MgF2 (P42/mnm): calculated and measured properties

Lattice thermal conductivity at 300 K
- calculated, Boltzmann equation in PET-MAD, on a structure that the potential relaxed and DFT didn't, by the Boltzmann equation in a learned potential: 22.75 W/(m K)
- measured: 0.151 W/(cm K), or 15.1 W/(m K) (thermal conductivity, 293 K)
- measured: 14.7 W/(m K) (thermal conductivity, ceramic, 300 K, hot pressed)
- measured: 15 W/(m K) (thermal conductivity, 293 K)
- measured: 14.6 W/(m K) (thermal conductivity, 329 K)